Relaxed structures from a DFT study of interstitial H in amorphous In-Mg-Zn oxide (In:Mg:Zn = 3:1:2)

They can include metastable forms and reference structures, such as a clean host or a free molecule. Learned potentials proposed many of the starting structures, and made any amorphous part.

A periodic cell (HIn36Mg12O90Zn24, charge -1), relaxed in r2SCAN:
163
Lattice="12.8305 0 0 0 12.8305 0 0 0 12.8305" pbc="T T T"
O 8.791 9.085 0.006
O 8.679 2.699 0.142
In 11.199 5.924 0.147
O 6.904 10.995 0.207
O 6.352 0.977 0.306
O 0.994 2.874 0.27
O 0.409 6.233 0.323
O 4.676 8.65 0.477
Zn 10.51 3 0.604
Mg 1.532 4.692 0.802
In 6.751 9.015 0.832
Mg 2.732 8.975 0.895
O 3.586 4.508 0.99
Zn 0.346 11.155 1.029
Zn 9.872 0.133 1.112
In 10.546 9.567 1.111
In 4.569 6.562 1.187
In 4.44 1.074 1.272
Zn 0.238 1.562 1.307
O 6.681 7.017 1.478
O 11.211 7.647 1.528
O 11.179 11.503 1.455
O 11.152 1.51 1.735
In 7.461 2.215 1.715
O 0.964 9.448 1.702
O 10.655 4.523 1.774
In 8.402 5.923 1.779
O 2.565 7.181 1.823
Mg 0.408 7.517 1.877
H 3.543 10.435 1.898
Mg 6.733 11.941 1.925
O 0.778 12.75 2.049
O 8.228 0.356 2.41
O 5.567 2.549 2.515
O 3.003 1.711 2.642
O 7.805 4.129 2.622
O 6.374 10.075 2.682
O 5.048 12.567 2.839
O 1.355 4.454 2.856
In 3.325 3.791 2.966
O 9.622 9.435 3.073
Mg 11.869 12.671 3.115
O 4.662 5.792 3.226
Zn 6.04 4.27 3.534
Mg 10.671 7.74 3.509
In 4.401 10.495 3.539
In 9.829 3.93 3.615
O 9.452 6.16 3.606
In 2.046 0.162 3.686
Zn 2.756 6.782 3.758
Zn 7.824 9.547 3.778
O 12.719 7.746 3.897
In 1.047 9.671 3.899
Mg 4.824 1.371 4.103
O 12.257 10.939 4.069
O 3.04 8.626 4.311
O 2.519 11.147 4.34
O 10.417 0.022 4.519
In 8.403 0.499 4.509
O 0.304 0.948 4.632
O 8.577 2.587 4.746
O 4.434 3.364 4.674
In 0.519 4.585 4.75
O 7.138 7.902 4.684
Zn 5.457 6.642 4.765
In 10.348 10.619 4.809
O 11.37 3.926 4.992
Zn 8.197 6.289 5.037
O 8.168 11.21 4.983
O 6.661 5.057 5.308
O 2.359 5.602 5.283
O 3.342 0.861 5.43
O 6.391 0.872 5.366
O 10.344 8.554 5.524
O 5.169 10.335 5.609
In 6.839 2.98 6.012
In 11.705 0.438 6.12
Zn 1.628 1.394 6.089
In 12.29 7.96 6.064
Zn 3.457 3.973 6.206
O 0.882 9.422 6.171
O 12.565 5.936 6.343
O 4.831 7.577 6.338
In 3.119 9.174 6.334
Mg 6.571 11.748 6.254
O 1.272 3.259 6.381
In 6.505 8.878 6.396
Zn 10.785 4.951 6.517
O 9.246 6.007 6.639
O 11.109 11.278 6.828
Zn 4.617 0.862 6.86
O 5.061 2.698 7.21
Zn 1.679 5.977 7.173
Zn 9.505 7.922 7.205
O 0.706 0.074 7.323
Mg 0.493 10.913 7.425
O 11.076 1.874 7.455
O 7.596 10.374 7.529
O 8.362 0.362 7.679
O 7.902 3.489 7.693
O 7.634 7.706 7.834
O 5.362 12.247 7.82
In 12.559 3.258 7.889
O 3.395 4.932 7.936
O 2.492 7.636 7.887
O 2.603 10.383 8.029
In 9.423 11.428 8.038
Mg 9.218 2.125 8.127
In 7.846 5.51 8.138
O 11.253 7.888 8.111
In 4.432 6.801 8.22
O 10.824 4.457 8.561
Zn 5.044 3.789 8.739
O 0.705 5.014 8.653
Zn 1.45 0.683 8.937
Mg 4.075 11.27 8.93
Zn 6.91 12.795 8.895
O 5.886 5.52 9.02
O 5.011 8.687 9.081
In 11.907 6.157 9.209
In 7.127 9.222 9.346
O 0.064 10.351 9.331
In 1.824 8.992 9.444
O 0.938 2.456 9.453
Zn 2.228 4.185 9.508
O 2.961 12.777 9.693
O 9.244 9.17 9.93
O 10.282 11.915 9.857
O 9.036 2.335 10.114
O 3.816 3.111 10.102
O 8.431 5.611 10.144
O 0.408 7.595 10.06
In 11.438 8.896 10.065
O 7.25 11.211 10.188
O 6.075 0.957 10.332
Zn 9.731 4.181 10.426
Zn 4.103 1.294 10.49
Zn 10.062 0.874 10.839
O 4.382 10.728 10.885
In 12.235 11.707 10.894
Mg 6.523 5.779 10.954
O 10.927 6.946 10.967
O 6.825 7.946 11.087
O 11.97 0.921 11.236
In 4.647 8.484 11.214
In 0.073 2.789 11.312
In 8.903 7.47 11.31
O 2.05 4.898 11.361
O 2.535 8.457 11.413
In 7.324 2.239 11.468
Zn 1.432 6.767 11.543
In 8.981 10.827 11.457
Zn 2.78 11.739 11.507
O 6.159 3.936 11.616
O 11.227 3.991 11.716
In 5.865 12.088 11.69
In 4.09 4.317 11.814
O 4.745 6.316 11.813
O 11.161 10.096 11.814
O 1.063 11.385 12.073
O 9.091 12.748 12.22
O 3.896 0.337 12.258
O 9.104 5.994 12.744

A periodic cell (HIn36Mg12O90Zn24, charge -1), relaxed in HSE06:
163
Lattice="12.8305 0 0 0 12.8305 0 0 0 12.8305" pbc="T T T"
O 8.764 9.108 0.014
O 8.669 2.668 0.131
O 0.975 2.871 0.244
In 11.206 5.933 0.164
O 6.832 11.002 0.237
O 6.349 0.996 0.295
O 0.411 6.245 0.328
O 4.662 8.649 0.47
Zn 10.489 3.011 0.606
Mg 1.521 4.686 0.777
In 6.725 9.037 0.854
O 3.58 4.505 0.989
Zn 0.365 11.159 1.028
Zn 9.889 0.117 1.108
Mg 2.804 8.997 1.079
In 10.518 9.571 1.11
In 4.566 6.559 1.186
In 4.462 1.056 1.277
Zn 0.25 1.584 1.344
O 6.667 7.046 1.489
O 11.229 7.678 1.52
O 11.196 11.479 1.459
O 11.158 1.506 1.703
In 7.462 2.209 1.708
O 1.01 9.471 1.74
O 10.675 4.524 1.772
In 8.366 5.945 1.782
O 2.579 7.179 1.852
Mg 0.416 7.545 1.874
Mg 6.737 11.94 1.942
H 3.619 10.447 1.953
O 0.785 12.757 2.061
O 8.227 0.359 2.406
O 5.578 2.541 2.505
O 3.011 1.693 2.617
O 7.806 4.135 2.588
O 6.39 10.082 2.71
In 3.298 3.77 2.941
O 1.336 4.412 2.855
O 5.065 12.576 2.856
O 9.63 9.448 3.082
Mg 11.883 12.653 3.114
O 4.67 5.814 3.222
Zn 6.025 4.27 3.506
Mg 10.679 7.756 3.497
In 9.823 3.959 3.594
O 9.439 6.181 3.581
In 4.436 10.538 3.599
In 2.054 0.167 3.688
Zn 2.772 6.779 3.783
Zn 7.838 9.562 3.811
O 12.715 7.773 3.897
In 1.048 9.684 3.926
Mg 4.834 1.391 4.097
O 12.267 10.947 4.089
O 3.018 8.63 4.342
O 2.529 11.158 4.33
O 10.429 0.032 4.512
In 8.42 0.51 4.49
O 0.317 0.946 4.632
O 4.41 3.376 4.63
O 8.582 2.593 4.703
O 7.152 7.921 4.723
In 0.511 4.562 4.75
Zn 5.494 6.654 4.757
In 10.364 10.628 4.808
O 11.351 3.962 4.967
Zn 8.209 6.299 5.04
O 8.199 11.238 5
O 6.676 5.045 5.267
O 2.345 5.572 5.276
O 3.348 0.878 5.423
O 6.414 0.894 5.362
O 10.351 8.571 5.53
O 5.206 10.346 5.617
In 6.884 2.995 6.001
In 11.712 0.454 6.107
Zn 1.631 1.393 6.091
In 12.281 7.955 6.056
Zn 3.487 4.002 6.183
O 0.86 9.417 6.191
O 12.567 5.942 6.329
O 4.832 7.575 6.336
Mg 6.599 11.754 6.266
O 1.222 3.249 6.388
In 6.491 8.878 6.427
In 3.091 9.145 6.351
Zn 10.784 4.963 6.516
O 9.236 6.01 6.647
Zn 4.662 0.889 6.829
O 11.104 11.305 6.818
O 5.096 2.734 7.173
Zn 1.668 5.947 7.171
Zn 9.506 7.922 7.207
O 0.698 0.077 7.329
O 11.074 1.877 7.441
Mg 0.453 10.918 7.422
O 7.612 10.368 7.54
O 8.351 0.365 7.698
O 7.942 3.508 7.669
O 7.633 7.705 7.837
O 5.359 12.259 7.812
In 12.55 3.253 7.906
O 3.395 4.93 7.935
O 2.491 7.616 7.865
O 2.614 10.361 8.022
In 9.421 11.448 8.005
Mg 9.218 2.122 8.13
O 11.249 7.869 8.113
In 7.854 5.513 8.156
In 4.432 6.797 8.21
O 10.833 4.456 8.559
Zn 5.016 3.789 8.731
O 0.692 5.009 8.659
Mg 4.056 11.295 8.919
Zn 6.9 12.76 8.913
Zn 1.423 0.691 8.953
O 5.885 5.517 9
O 5.035 8.653 9.079
In 11.901 6.151 9.215
O 0.048 10.336 9.322
In 1.801 8.969 9.399
In 7.133 9.202 9.354
O 0.911 2.464 9.477
Zn 2.208 4.185 9.536
O 2.946 12.789 9.693
O 10.259 11.863 9.836
O 9.237 9.124 9.951
O 9.017 2.318 10.116
O 3.813 3.112 10.116
O 0.383 7.594 10.051
In 11.427 8.869 10.062
O 8.424 5.602 10.157
O 7.243 11.179 10.207
O 6.074 0.94 10.348
Zn 9.728 4.164 10.425
Zn 4.099 1.29 10.511
Zn 10.024 0.827 10.818
Mg 6.51 5.784 10.936
O 4.381 10.732 10.864
In 12.217 11.666 10.89
O 10.915 6.923 10.97
O 6.824 7.936 11.086
O 11.946 0.876 11.156
In 4.643 8.491 11.208
In 0.015 2.728 11.322
In 8.894 7.459 11.328
O 2.561 8.426 11.29
O 2.084 4.93 11.369
In 8.991 10.795 11.428
In 7.302 2.246 11.467
Zn 1.439 6.787 11.538
Zn 2.776 11.737 11.498
O 6.15 3.939 11.594
O 11.222 3.981 11.716
In 5.853 12.076 11.689
In 4.095 4.335 11.814
O 4.765 6.317 11.842
O 11.154 10.068 11.803
O 1.048 11.405 12.063
O 9.112 12.685 12.223
O 3.902 0.322 12.275
O 9.122 6.025 12.782

A periodic cell (HIn36Mg12O90Zn24, charge -1), relaxed in r2SCAN:
163
Lattice="12.8305 0 0 0 12.8305 0 0 0 12.8305" pbc="T T T"
O 8.795 9.093 0.004
O 6.932 11.01 0.01
In 11.056 5.891 0.147
O 6.347 0.896 0.323
O 8.602 2.772 0.263
O 1.002 2.998 0.342
O 0.274 6.177 0.316
O 4.588 8.779 0.513
Zn 10.477 2.958 0.689
Mg 2.554 8.792 0.654
In 6.761 9.08 0.742
Mg 1.608 4.827 0.84
O 3.65 4.513 1.003
Zn 0.307 11.114 0.965
Zn 9.945 0.212 1.102
In 10.531 9.575 1.105
In 4.358 0.953 1.2
In 4.504 6.588 1.163
Zn 0.549 1.57 1.407
O 11.188 11.515 1.443
O 11.103 7.61 1.521
O 0.937 9.385 1.631
O 11.33 1.516 1.672
O 2.453 7.054 1.676
O 6.607 7.205 1.731
Mg 6.87 12.119 1.665
In 7.304 2.38 1.79
O 10.411 4.546 1.804
In 8.295 5.912 1.827
Mg 0.284 7.468 1.861
O 0.846 12.642 1.995
O 8.261 0.534 2.379
O 2.766 1.607 2.448
O 5.339 2.394 2.413
O 6.761 10.291 2.508
O 5.041 12.467 2.737
In 3.448 3.549 2.846
O 7.464 4.268 2.788
O 1.564 4.575 2.98
Mg 11.938 12.728 3.038
O 9.778 9.524 3.11
O 4.643 6.07 3.273
Mg 10.583 7.747 3.528
Zn 5.622 7.811 3.531
In 4.81 10.476 3.556
In 9.759 4.028 3.708
O 9.33 6.191 3.673
Zn 2.654 6.325 3.676
In 2.114 12.792 3.661
In 0.961 9.601 3.826
Zn 8.001 9.767 3.832
O 12.591 7.755 3.88
O 2.7 10.854 3.923
Zn 5.905 4.751 3.965
H 3.408 8.52 3.968
Mg 4.969 1.266 4.077
O 12.4 11.062 4.097
O 2.589 8.201 4.419
O 10.553 0.125 4.468
In 8.532 0.558 4.451
O 0.458 0.969 4.561
O 4.535 3.397 4.624
O 7.243 8.076 4.63
O 8.606 2.636 4.757
In 10.503 10.679 4.837
In 0.555 4.431 4.86
O 11.369 3.915 5.003
O 8.4 11.332 5.044
Zn 8.062 6.359 5.126
O 3.421 0.764 5.306
O 6.485 0.894 5.338
O 2.351 5.432 5.449
O 5.531 10.582 5.531
O 10.325 8.615 5.568
O 6.71 5.066 5.723
Zn 1.757 1.395 6.037
In 11.824 0.518 6.069
In 6.883 2.941 6.06
In 12.224 7.902 6.077
Zn 3.621 4.045 6.207
O 0.794 9.411 6.167
Mg 6.835 11.84 6.34
O 12.563 5.901 6.404
O 4.658 7.824 6.366
In 6.427 8.907 6.364
O 1.147 3.133 6.501
Zn 10.779 4.939 6.545
In 2.873 8.95 6.465
O 9.263 6.03 6.653
Zn 4.656 0.799 6.808
O 11.201 11.352 6.833
O 5.009 2.664 7.181
Zn 9.433 7.959 7.218
O 0.787 0.066 7.273
Zn 1.642 5.868 7.28
Mg 0.418 10.918 7.434
O 11.07 1.796 7.505
O 7.73 10.32 7.512
O 8.333 0.325 7.63
O 7.881 3.404 7.792
O 7.536 7.686 7.787
O 5.399 12.236 7.825
In 12.51 3.196 8.026
O 3.405 4.916 7.985
In 7.761 5.469 8.045
O 2.395 7.539 8.035
O 2.534 10.329 8.049
In 9.481 11.432 8.008
O 11.196 7.876 8.134
Mg 9.215 2.064 8.168
In 4.452 6.803 8.167
O 10.788 4.416 8.585
Zn 5.03 3.767 8.728
O 0.653 4.969 8.774
Zn 1.435 0.717 8.913
Mg 4.062 11.225 8.851
Zn 6.921 12.828 8.91
O 5.854 5.505 9.046
O 4.994 8.664 9.115
In 11.84 6.146 9.216
In 7.109 9.225 9.309
O 0.005 10.333 9.328
In 1.753 8.988 9.518
O 0.928 2.434 9.579
Zn 2.216 4.172 9.582
O 2.968 12.768 9.604
O 9.206 9.165 9.943
O 10.253 11.914 9.864
O 3.817 3.118 10.125
O 8.408 5.633 10.08
O 0.323 7.597 10.108
In 11.374 8.882 10.083
O 7.228 11.229 10.119
O 9.023 2.3 10.162
O 6.067 0.992 10.325
Zn 4.09 1.291 10.403
Zn 9.668 4.176 10.406
O 4.322 10.702 10.819
Zn 10.084 0.866 10.853
Mg 6.558 5.732 10.949
In 12.206 11.684 10.888
O 10.861 6.905 10.994
O 11.981 0.886 11.246
O 6.8 8.03 11.152
In 4.632 8.49 11.217
In 8.857 7.478 11.294
In 0.017 2.769 11.431
O 2.126 4.951 11.414
O 2.498 8.392 11.445
Zn 2.725 11.736 11.389
In 7.341 2.179 11.546
Zn 1.317 6.712 11.539
In 8.913 10.853 11.459
In 5.789 12.075 11.576
O 6.188 3.906 11.652
O 11.133 3.953 11.769
In 4.14 4.32 11.826
O 11.129 10.096 11.82
O 4.827 6.335 11.88
O 1.062 11.258 12.01
O 3.85 0.304 12.169
O 9.091 12.781 12.245
O 8.916 6.016 12.762

A periodic cell (HIn36Mg12O90Zn24, charge -1), relaxed in HSE06:
163
Lattice="12.8305 0 0 0 12.8305 0 0 0 12.8305" pbc="T T T"
O 8.773 9.094 0.014
O 6.893 11.003 0.01
O 8.586 2.746 0.241
In 11.07 5.894 0.164
O 6.353 0.899 0.314
O 0.995 2.97 0.315
O 0.28 6.172 0.335
O 4.603 8.774 0.498
Zn 10.454 2.963 0.683
Mg 2.582 8.788 0.671
Mg 1.6 4.8 0.825
In 6.755 9.102 0.79
O 3.644 4.503 0.997
Zn 0.327 11.112 0.974
Zn 9.957 0.178 1.106
In 10.506 9.57 1.113
In 4.381 0.932 1.212
In 4.508 6.588 1.161
Zn 0.509 1.565 1.411
O 11.123 7.628 1.517
O 11.201 11.483 1.452
O 11.319 1.505 1.643
O 0.975 9.391 1.642
O 2.471 7.058 1.679
O 6.608 7.211 1.718
Mg 6.876 12.122 1.657
In 7.31 2.365 1.778
O 10.438 4.537 1.805
In 8.277 5.927 1.828
Mg 0.297 7.484 1.862
O 0.844 12.646 2.013
O 8.263 0.535 2.375
O 2.794 1.584 2.447
O 5.352 2.389 2.4
O 6.804 10.323 2.513
O 7.473 4.261 2.74
O 5.045 12.457 2.739
In 3.429 3.527 2.823
O 1.563 4.557 2.983
O 9.777 9.517 3.122
Mg 11.951 12.693 3.055
O 4.654 6.076 3.252
Zn 5.593 7.844 3.531
Mg 10.593 7.751 3.521
In 4.815 10.46 3.562
In 9.77 4.046 3.693
O 9.324 6.196 3.653
Zn 2.676 6.332 3.673
In 2.124 12.797 3.665
In 0.974 9.61 3.827
Zn 5.904 4.725 3.91
O 12.597 7.774 3.88
Zn 7.999 9.774 3.856
O 2.692 10.872 3.944
H 3.383 8.545 3.999
Mg 4.971 1.274 4.068
O 12.39 11.032 4.104
In 8.548 0.56 4.432
O 2.577 8.21 4.447
O 10.564 0.126 4.47
O 0.458 0.932 4.575
O 4.514 3.403 4.58
O 7.235 8.08 4.644
O 8.624 2.636 4.709
In 10.506 10.674 4.839
In 0.558 4.445 4.862
O 11.37 3.973 4.982
Zn 8.056 6.365 5.12
O 8.429 11.353 5.06
O 3.421 0.789 5.309
O 6.505 0.922 5.329
O 2.35 5.429 5.441
O 5.585 10.603 5.516
O 10.339 8.622 5.579
O 6.716 5.041 5.662
Zn 1.741 1.387 6.04
In 6.93 2.955 6.043
In 11.821 0.514 6.075
In 12.227 7.914 6.07
Zn 3.671 4.084 6.179
O 0.785 9.414 6.196
Mg 6.851 11.853 6.341
O 12.574 5.928 6.397
O 4.649 7.871 6.407
In 6.426 8.925 6.361
O 1.098 3.126 6.486
Zn 10.786 4.971 6.545
In 2.847 8.943 6.492
O 9.25 6.037 6.653
Zn 4.695 0.835 6.783
O 11.191 11.363 6.833
O 5.053 2.7 7.154
Zn 9.441 7.957 7.224
O 0.771 0.067 7.294
Zn 1.651 5.861 7.278
O 11.068 1.805 7.493
O 7.74 10.32 7.528
Mg 0.398 10.919 7.454
O 8.326 0.326 7.654
O 7.937 3.429 7.754
O 7.53 7.692 7.773
O 5.385 12.252 7.818
In 12.502 3.202 8.025
O 3.416 4.931 7.974
In 9.476 11.444 7.991
In 7.78 5.476 8.061
O 2.392 7.537 8.052
O 11.201 7.864 8.147
O 2.533 10.316 8.076
Mg 9.216 2.06 8.17
In 4.451 6.816 8.175
O 10.809 4.432 8.584
Zn 5.007 3.779 8.72
O 0.653 4.972 8.764
Zn 1.404 0.729 8.935
Mg 4.036 11.267 8.855
Zn 6.907 12.786 8.921
O 5.863 5.511 9.013
O 5.003 8.635 9.148
In 11.856 6.149 9.226
In 7.114 9.196 9.309
O 12.824 10.319 9.345
In 1.744 8.982 9.53
O 0.892 2.45 9.592
Zn 2.197 4.178 9.604
O 2.95 12.798 9.617
O 10.228 11.868 9.854
O 9.199 9.126 9.964
O 3.811 3.129 10.131
O 8.405 5.62 10.09
O 0.319 7.599 10.128
In 11.363 8.862 10.091
O 7.211 11.191 10.131
O 9.005 2.287 10.162
O 6.066 0.974 10.337
Zn 4.09 1.302 10.429
Zn 9.673 4.162 10.405
Zn 10.039 0.821 10.84
O 4.307 10.714 10.809
Mg 6.539 5.755 10.918
In 12.172 11.652 10.902
O 10.858 6.885 10.996
O 6.809 7.983 11.119
O 11.953 0.857 11.187
In 4.641 8.498 11.225
In 8.854 7.459 11.312
In 12.803 2.72 11.439
O 2.144 4.974 11.421
O 2.506 8.409 11.448
In 8.896 10.815 11.449
Zn 2.717 11.757 11.395
In 7.313 2.196 11.534
O 6.175 3.918 11.613
Zn 1.328 6.729 11.564
In 5.776 12.063 11.574
O 11.136 3.944 11.768
In 4.14 4.338 11.825
O 11.117 10.066 11.821
O 4.824 6.338 11.89
O 1.041 11.303 12.009
O 3.86 0.304 12.186
O 9.115 12.711 12.254
O 8.952 6.029 12.793

A periodic cell (HIn36Mg12O90Zn24, charge -1), relaxed in r2SCAN:
163
Lattice="12.8305 0 0 0 12.8305 0 0 0 12.8305" pbc="T T T"
O 8.691 9.194 0.082
O 8.531 3.213 0.211
In 11.269 6.013 0.201
O 0.911 2.838 0.321
O 6.794 11.124 0.321
O 0.499 6.256 0.439
O 4.681 8.583 0.431
O 6.449 1.313 0.464
Zn 10.502 3.055 0.506
Zn 12.719 1.314 0.71
In 7.965 5.535 0.652
Mg 2.654 8.847 0.662
O 3.506 4.583 0.929
In 6.687 9.147 0.906
Mg 1.472 4.586 0.957
Zn 9.743 0.093 1.138
In 10.505 9.618 1.143
Zn 0.368 11.156 1.074
In 4.569 1.214 1.293
In 4.628 6.555 1.365
O 11.158 11.559 1.445
O 11.231 7.712 1.549
O 10.97 1.542 1.631
O 10.911 4.565 1.646
O 1.057 9.47 1.651
O 0.695 0.045 1.881
O 2.669 7.306 1.931
Mg 0.424 7.584 1.932
In 7.61 2.4 2.003
O 6.747 7.302 1.961
Mg 6.74 12.014 2.03
O 8.232 0.352 2.429
O 7.961 4.584 2.466
O 3.208 1.833 2.713
O 5.659 2.822 2.766
O 6.349 10.158 2.802
H 6.895 7.494 2.919
O 5.112 12.665 2.889
In 3.543 3.899 3.015
O 1.534 4.455 2.957
Mg 11.865 12.826 3.039
O 9.685 9.527 3.114
O 4.673 5.734 3.33
In 2.027 0.314 3.437
In 10.013 4.071 3.426
Zn 6.346 4.652 3.454
O 2.657 11.226 3.477
Mg 10.691 7.786 3.55
Zn 2.732 7.038 3.823
O 12.81 7.904 3.899
Zn 7.903 9.695 3.893
In 1.137 9.78 3.882
In 4.581 10.643 3.878
O 12.39 11.102 4.019
O 8.561 2.648 4.08
O 9.95 6.058 4.121
Mg 4.87 1.45 4.15
O 10.502 0.124 4.531
In 8.472 0.596 4.524
O 3.149 8.871 4.478
O 0.443 1.014 4.597
O 7.388 7.955 4.604
In 0.696 4.515 4.805
In 10.488 10.718 4.798
O 11.541 3.807 4.938
O 4.355 3.532 5.033
Zn 8.244 6.271 5.008
O 8.296 11.335 5.002
O 2.432 5.848 5.303
O 3.485 0.703 5.438
O 6.471 1.06 5.391
O 6.658 5.078 5.359
Zn 4.568 5.628 5.385
O 10.444 8.692 5.543
O 5.451 10.261 5.76
Zn 10.799 5.301 5.913
In 11.853 0.501 6.088
Zn 1.78 1.289 6.067
In 6.604 3.075 6.082
In 12.337 8.03 6.088
O 0.935 9.501 6.17
O 12.635 5.99 6.253
In 6.339 8.436 6.292
O 1.356 3.178 6.446
O 4.631 7.293 6.452
Mg 6.928 11.494 6.482
In 3.036 8.939 6.573
Zn 3.392 3.453 6.712
O 9.323 6.115 6.714
O 11.305 11.355 6.818
Zn 4.801 0.65 6.863
Zn 1.688 5.96 7.211
Zn 9.442 8.107 7.163
O 0.826 0.088 7.333
O 11.083 1.828 7.452
O 5.008 2.499 7.512
Mg 0.531 10.947 7.501
O 7.98 3.412 7.551
O 8.097 10.228 7.56
O 8.41 0.319 7.71
In 12.435 3.333 7.85
O 7.58 7.668 7.803
O 5.552 12.076 7.875
O 3.278 4.918 7.954
In 8.015 5.434 8.137
O 2.409 7.589 8.102
O 11.218 7.945 8.146
O 2.564 10.34 8.13
In 9.661 11.513 8.061
Mg 9.248 2.1 8.157
In 4.389 6.679 8.507
O 0.601 5.035 8.639
O 10.744 4.426 8.712
O 6.017 5.376 8.693
O 5.042 8.884 8.923
Mg 4.201 11.055 8.926
Zn 1.571 0.766 8.951
Zn 7.006 12.796 8.985
Zn 5.381 3.531 9.109
In 11.782 6.169 9.195
In 7.197 9.217 9.261
O 0.837 2.457 9.396
O 0.009 10.354 9.396
Zn 2.219 4.2 9.457
In 1.714 8.995 9.578
O 3.062 12.764 9.683
O 10.373 11.996 9.94
O 9.225 9.101 10.106
O 9.065 2.297 10.176
O 3.678 3.105 10.228
O 8.415 5.613 10.226
O 0.285 7.575 10.167
In 11.365 8.88 10.154
O 7.259 11.17 10.229
O 6.11 0.905 10.415
Zn 9.741 4.167 10.43
Zn 4.139 1.321 10.538
O 4.369 6.367 10.638
Mg 6.41 5.803 10.732
O 6.124 3.771 10.933
O 4.344 10.675 10.938
Zn 10.2 0.952 10.953
O 6.748 7.96 11.01
In 12.277 11.734 10.971
O 10.822 6.926 11.136
In 4.634 8.49 11.106
In 0.249 3.114 11.277
O 1.846 4.804 11.325
O 12.082 0.972 11.527
Zn 1.383 6.684 11.548
In 8.787 7.441 11.492
O 2.485 8.427 11.496
In 9.001 10.88 11.453
Zn 2.793 11.818 11.483
In 7.375 2.22 11.562
O 11.23 4.058 11.727
In 5.833 12.033 11.662
In 4.145 4.495 11.778
O 11.133 10.142 11.874
O 1.119 11.335 12.09
O 8.992 0.032 12.196
O 4.007 0.309 12.335
O 5.91 5.625 12.802

A periodic cell (HIn36Mg12O90Zn24, charge -1), relaxed in HSE06:
163
Lattice="12.8305 0 0 0 12.8305 0 0 0 12.8305" pbc="T T T"
O 8.655 9.229 0.086
O 8.527 3.229 0.201
In 11.286 6.032 0.194
O 0.89 2.842 0.327
O 4.682 8.569 0.408
O 6.683 11.139 0.372
O 6.446 1.392 0.459
Zn 10.498 3.071 0.502
O 0.504 6.266 0.454
In 7.946 5.541 0.646
Zn 12.718 1.292 0.69
Mg 2.667 8.825 0.651
O 3.501 4.584 0.919
In 6.658 9.166 0.924
Mg 1.468 4.582 0.971
Zn 9.74 0.079 1.136
In 10.465 9.618 1.143
Zn 0.372 11.141 1.064
In 4.602 1.183 1.306
In 4.63 6.553 1.368
O 11.163 11.532 1.44
O 11.234 7.737 1.538
O 10.969 1.531 1.586
O 10.888 4.599 1.621
O 1.103 9.479 1.665
O 0.696 0.034 1.881
O 2.689 7.305 1.93
Mg 0.421 7.613 1.928
In 7.618 2.413 1.992
O 6.722 7.328 1.962
Mg 6.732 11.99 2.08
O 8.216 0.34 2.416
O 7.949 4.612 2.454
O 3.224 1.822 2.691
O 5.667 2.819 2.777
O 6.328 10.148 2.835
H 6.876 7.504 2.917
O 5.117 12.667 2.919
In 3.548 3.887 2.998
O 1.546 4.43 2.967
Mg 11.869 12.793 3.029
O 9.675 9.532 3.12
O 4.667 5.721 3.318
In 2.03 0.327 3.414
In 10.023 4.108 3.402
Zn 6.34 4.63 3.458
Mg 10.695 7.802 3.543
O 2.662 11.251 3.552
Zn 2.726 7.05 3.824
O 12.819 7.923 3.892
Zn 7.896 9.692 3.917
In 1.142 9.794 3.886
In 4.578 10.654 3.911
O 8.633 2.633 3.974
O 12.38 11.081 4.014
O 9.95 6.078 4.117
Mg 4.884 1.471 4.159
O 10.508 0.119 4.524
In 8.483 0.61 4.491
O 3.135 8.882 4.505
O 0.457 0.981 4.601
O 7.373 7.948 4.607
In 0.7 4.514 4.805
In 10.487 10.724 4.795
O 11.55 3.845 4.896
O 4.338 3.549 5.025
Zn 8.243 6.272 5.01
O 8.303 11.354 5.008
O 2.412 5.847 5.298
O 6.511 1.124 5.381
O 6.662 5.059 5.356
Zn 4.553 5.617 5.367
O 3.508 0.738 5.458
O 10.454 8.708 5.545
O 5.484 10.248 5.758
Zn 10.805 5.327 5.895
In 11.854 0.508 6.077
Zn 1.779 1.26 6.067
In 6.588 3.097 6.13
In 12.332 8.037 6.074
O 12.634 6.014 6.246
O 0.918 9.499 6.185
In 6.305 8.402 6.276
O 1.345 3.166 6.443
O 4.604 7.28 6.45
Mg 6.955 11.448 6.501
In 2.998 8.922 6.585
Zn 3.378 3.447 6.7
O 9.317 6.117 6.717
O 11.306 11.378 6.808
Zn 4.837 0.658 6.862
Zn 1.693 5.949 7.208
Zn 9.444 8.113 7.163
O 0.818 0.088 7.349
O 11.092 1.845 7.426
O 5.009 2.51 7.517
O 8.001 3.431 7.549
Mg 0.518 10.948 7.511
O 8.145 10.236 7.592
O 8.428 0.336 7.752
O 7.566 7.685 7.774
In 12.449 3.323 7.869
O 5.567 12.068 7.87
O 3.29 4.907 7.962
In 8.017 5.445 8.14
O 2.404 7.581 8.11
O 2.567 10.321 8.138
In 9.68 11.543 8.051
Mg 9.26 2.117 8.166
O 11.216 7.936 8.154
In 4.386 6.68 8.506
O 0.601 5.033 8.623
O 10.772 4.421 8.722
O 6.021 5.394 8.675
O 5.05 8.862 8.921
Mg 4.199 11.055 8.923
Zn 1.563 0.77 8.966
Zn 7.014 12.773 9.003
Zn 5.341 3.57 9.11
In 11.791 6.167 9.18
In 7.203 9.2 9.254
O 0.834 2.465 9.42
O 0.007 10.337 9.402
Zn 2.22 4.205 9.467
In 1.703 8.985 9.579
O 3.064 12.775 9.692
O 10.383 11.965 9.933
O 9.221 9.066 10.121
O 9.068 2.293 10.193
O 8.417 5.612 10.211
O 0.276 7.569 10.166
In 11.358 8.858 10.156
O 7.256 11.137 10.243
O 3.679 3.106 10.26
O 6.122 0.89 10.438
Zn 9.752 4.168 10.431
Zn 4.15 1.319 10.566
O 4.365 6.362 10.628
Mg 6.41 5.812 10.721
O 6.116 3.789 10.925
O 4.345 10.665 10.922
Zn 10.187 0.919 10.958
O 6.747 7.945 10.984
In 12.269 11.706 10.981
O 10.816 6.916 11.139
In 4.641 8.482 11.093
In 0.251 3.126 11.29
O 1.829 4.804 11.323
In 9.021 10.85 11.421
O 12.083 0.941 11.508
In 8.775 7.428 11.507
O 2.49 8.423 11.479
Zn 2.802 11.82 11.485
In 7.36 2.255 11.554
Zn 1.379 6.683 11.551
In 5.83 12.008 11.649
O 11.246 4.064 11.723
In 4.151 4.508 11.783
O 11.132 10.114 11.868
O 1.119 11.336 12.081
O 9.003 12.795 12.195
O 4.026 0.294 12.354
O 5.895 5.631 12.804
